Simulation summary

Task: estimate the PBEsol (partly with r2SCAN force constants) + T-matrix and Boltzmann transport result for a K-for-Mg substitution in rock-salt MgO (1E20 defects/cc, defect charge -1, free-carrier scattering off) (remark: the same calculation in r2SCAN missed its lab check on dopants that give free carriers; the defect's scattering is probably a little low).
Answer: lattice thermal conductivity at 300 K (with only the defect's force-constant change) 44.4 W/(m K)

Q: What does r2SCAN on r2SCAN+rVV10 geometries give for a surface Al atom (bonded to 6 Ru and Al, and to F of the adsorbate; 0.1 Å above the adsorbate-free surface's top heavy atom) beside reacted WF6 (split into F4W (on Al and Ru) and 2 × F (on Al and Ru)) on bare, unpassivated (110) RuAl (coverage = 1.00/nm2) (remark: other products may be lower)?
A: The Bader charge of Al (ground state) is 1.94 e and the Bader charge of Al (with the core hole, counting its charge) is 0.68 e.

Task: estimate the HSE06//r2SCAN+rVV10 result for a rearranged form of fluorinated β-Ga2O3(010), with terminal F and bridging F, after adsorbing 5.8 HF per nm² (1.37 nm² cell) (remark: a rebuilt layer, which a real surface needn't reach).
Answer: shift of the vacuum level from the unmodified surface (against the potential deep in the slab) -1.88 eV

Task: estimate the PBEsol on r2SCAN geometries result for slip by 1/2[1-10] on (111) in GaAs (space group F-43m) (glide-set slip) (remark: not checked against measurements).
Answer: unstable stacking fault energy (relaxed only along the normal) 3351 mJ/m²

Q: What does optB88-vdW//r2SCAN+rVV10 give for the reaction [C7H5O]* + HfCp(NMe2)3 → NMe2* + [C7H5O]Hf(C5H5)(NMe2)2* (HfCp(NMe2)3 = (cyclopentadienyl)tris(dimethylamido)hafnium) at a full inhibitor layer of benzaldehyde (bound by benzaldehyde → C7H5O* + ½ H2; 2.5 per nm²), less one molecule per cell, on bare Ru(0001) (1.57 nm² cell) (remark: not checked against measurements; an unconfirmed saddle)?
A: The transition-state energy (relative to the separated reactants) is 0.20 eV and the activation barrier (from the adsorbed state) is 1.48 eV.

Task: estimate the r2SCAN+rVV10 result for wurtzite AlN co-doped with Ca (8.33% of cation sites) and Hf (8.33% of cation sites) (film orientation (0001), +1% biaxial strain, Al₄₀Ca₄Hf₄N₄₈ simulation cell, one quasi-random structure).
Answer: mean Born effective charge of Al (perpendicular to c) 2.58 e, mean Born effective charge of Al (along c) 2.73 e, mean Born effective charge of Ca (perpendicular to c) 2.14 e, mean Born effective charge of Ca (along c) 2.32 e, mean Born effective charge of Hf (perpendicular to c) 3.54 e and mean Born effective charge of Hf (along c) 4.13 e

Q: What does scalar-relativistic r2SCAN give for an isolated pair of neutral Re and Bi atoms (lowest electronic state found, spin-unrestricted) (remark: spin-contaminated, so the true ground state's may differ)?
A: The net number of unpaired spins (0.45 Å apart) is 0.00, the net number of unpaired spins (1.8 Å apart) is 0.00, the net number of unpaired spins (2.2 Å apart) is 2 and the net number of unpaired spins (2.4 Å apart) is 2.

Task: estimate the ωB97M-V//r2SCAN+rVV10 result for the reaction O-H* + SiMe3(NMe2) → O-SiMe3* + HNMe2 (first ligand exchange) on hydroxylated alpha-Al₂O₃ (0001) surface with 15.3 bridging OH groups per square nanometre (1.37 nm² supercell) (remark: not checked against measurements; includes a rearrangement after desorption; the by-product is still bonded).
Answer: desorption energy of the gaseous product -1.75 eV

Task: estimate the rev-vdW-DF2 result for the BBB/Ir(211) adsorption system.
Answer: shortest bond from adsorbate B to surface Ir 2.14 Å and B-B bond length within the adsorbate 1.63 Å

Task: estimate the scalar-relativistic LDA result for a neutral Be atom interacting with a neutral Se atom in vacuum (lowest-energy electronic solution found, vs. two non-interacting atoms) (remark: not checked against measurements).
Answer: interaction energy (1.4 Å apart) 0.666 eV, interaction energy (1.5 Å apart) -1.563 eV and interaction energy (1.6 Å apart) -2.897 eV

Q: What does r2SCAN give for Hf at the Σ5 (310)[001] symmetric tilt grain boundary in fcc Cu (one solute atom per 0.81 nm²) (remark: only its sign was checked against measurements)?
A: The Rice-Wang change in the work of separation per solute atom (negative if embrittling) (solute left where the cleavage finds it) is 1.53 eV and the change in the work of separation per area (solute left where the cleavage finds it) is 0.30 J/m².

Task: estimate the r2SCAN result for the 12 O atoms (those within 4 Å of the defect) at an O vacancy holding one H (charge +1; as H on metal; the missing O was bonded to 3 Ga and 1 Zn; nearest metals Ga at 1.8 Å, Ga at 2.2 Å, Ga at 2.3 Å, Zn at 2.3 Å and Ga at 2.9 Å) in a-InGaZnO (In:Ga:Zn = 1:3:2) (remark: not checked against measurements; a learned potential made the glass; without the cell's charged background, about 0.2 eV higher per unit of positive charge).
Answer: mean initial-state O 1s binding-energy shift (relative to the same atoms without the defect) 0.23 eV

Task: estimate the optB88-vdW//rev-vdW-DF2 result for the reaction MoBr4* + SiCl3* → MoBr3* + SiBrCl3* on Si-terminated Mo3Si(110) (remark: the same calculation in rev-vdW-DF2 missed its lab check).
Answer: activation barrier from the separately adsorbed reactants 0.90 eV

Task: estimate the r2SCAN+rVV10 result for hexafluorobutadiene adsorbed on bare AlN(10-10) (coverage 1.08 per nm², intact) (remark: not checked against measurements; at best metastable, as a reacted form is lower in r2SCAN+rVV10).
Answer: adsorption energy (negative if bound) -3.01 eV

Q: What does r2SCAN with half a core hole give for an O atom (of a hydroxyl; neighbours In at 2.15 Å (which has 6 O), In at 2.16 Å (5 O), In at 2.64 Å (6 O); H at 0.970 Å; 0.97 Å from the defect) at interstitial H (charge +1; as a hydroxyl; nearest metals In at 2.5 Å, In at 2.6 Å, In at 2.9 Å, In at 3.2 Å and Zn at 3.2 Å) in amorphous In-Zn oxide (In:Zn = 1:1) (1 eV broadening, energy scale calibrated to ZnO's measured peak) (remark: not checked against measurements; a learned potential made the glass; includes a lasting rearrangement of the glass)?
A: The peak cross-section of the O K-edge absorption (1st of 2 peaks) is 1.36 Mb and the peak cross-section of the O K-edge absorption (2nd of 2 peaks) is 0.87 Mb.

Task: estimate the r2SCAN+rVV10 result for one triplet O2 molecule in carbon-bridged OSG (SiCOH) with bridging CH₂:O = 1:3 (model Si₃₂C₁₆O₄₈H₃₂) (at the diffusion bottleneck of one model cell, within a ring of 8 silicon, 2 carbon and 6 oxygen atoms, centred 2.11 Å from the nearest atom of the undistorted glass, with a closest contact of 2.23 Å between O and H) (remark: not checked against measurements; the glass is a bond-switching model; the search can miss sites where the gas takes an electron or reacts).
Answer: barrier to permeation (highest point of the easiest path through the glass, relative to the free gas) 0.56 eV, barrier to diffusion (highest point of the easiest path through the glass, relative to the lowest site) 0.85 eV and zero-point correction to the barrier to permeation 0.05 eV